Computed values

LAK on r2SCAN geometries predicts that an O atom (of a hydroxyl; neighbours Zn at 1.94 Å (which has 4 O), Zn at 1.95 Å (4 O), In at 2.56 Å (4 O); H at 0.995 Å; 1.0 Å from the defect) at interstitial H (charge -1; as a hydroxyl; nearest metals Zn at 2.4 Å, Zn at 2.4 Å, Zn at 2.4 Å, Zn at 2.9 Å and Zn at 3.0 Å) in InGaZnO₄ (amorphous) (remark: such values missed their lab check; a learned potential made the glass; metals trap two of the electrons, and in HSE06 such forms are almost never as stable as charge +1; includes a lasting rearrangement of the glass; the sign means little, as η is near 1) has a quadrupole coupling C_Q of ¹⁷O of -5.07 MHz and a field-gradient asymmetry η of 0.96.
r2SCAN+rVV10 predicts that an M-phase (P21/c) ZrO₂ (100) film with 6 layers of metal ions and vacuum on both sides (with 1 HF taken up on each face per 28 Å² cell) (remark: not checked against measurements) has a change from the bulk in the spacing between cation layers 1 and 2 (counted from the surface, mean of both faces) of 0.4 %, a change from the bulk in the spacing between cation layers 2 and 3 (counted from the surface, mean of both faces) of 0.1 % and a change from the bulk in the spacing between cation layers 3 and 4 (counted from the surface, mean of both faces) of -0.2 %.